Simulation summary

Crystal & Space group & Case & Theory & Remark & Result \\
\hline
Cr$_{8}$Co & I4/mmm & neutral $\mathrm{C_{i}}$, 27-atom cell & DFT (PBEsol) & doubtful & net spin magnetic moment per cell 3.796 μB \\
CdFeC$_{2}$O$_{6}$ & R$\bar{3}$ & $\mathrm{B_{C}}$, 1 in 8 & PBEsol+SOC & - & net spin magnetic moment per cell 16.99 μB; max. atomic spin moment m$_{s}$ 3.721 μB; magnitude of the largest atomic orbital magnetic moment 0.206 μB \\